Computed values

formula  space group  functional  enthalpy of formation [eV/atom]
zinc gallium bismuth oxide (Zn2GaBiO6)  No. 146  RPA@r2SCAN  -1.50